Simulation summary

With GGA-PBEsol, we obtain for Sc3AgAu2Al3 (P31c, No. 159) (remark: doubtful) an energy of mixing from ScAuAl and ScAgAl in the P-62c structure of 2.856 meV/atom.
Calculations on Sc2AgAuAl2 (P3) with rMS-RPBEl (remark: doubtful: it includes the strain energy of another functional's geometry) yield an energy of mixing from ScAuAl and ScAgAl in the P-62c structure of 2.388 meV/atom.